According to LDA (VWN), NiIn2 (Fm-3m) has a mean density of states in a window of roughly ±0.2 eV centred on E_F of 0.445 states/eV per atom and an average v_F of 9.635 10⁵ m/s.
At the mBEEF level, Mg2ZrPd (P4/mmm) shows a mean density of states in a window of roughly ±0.2 eV centred on E_F of 0.901 states/eV per atom.